DFT results

Formula  Space group  System  Method  Density of states N(E) averaged over approximately E_F ± 0.2 eV [states/eV per atom]
Ca2Zn3In  Cm  (010) surface, 4.5 Å film  optPBE-vdW  0.738